Calculated properties

crystal  space group  system  functional  lowest q = 0 optical phonon frequency ν_opt (minus sign if imaginary) [cm^-1]
chalcopyrite magnesium germanium phosphide  -  strained +2.25% in shear between [100] and [001]  PBEsol+D3(BJ)  92.12
PF₃ (phosphorus trifluoride)  Ama2, no. 40  P = 2 GPa  DFT-LDA  70.70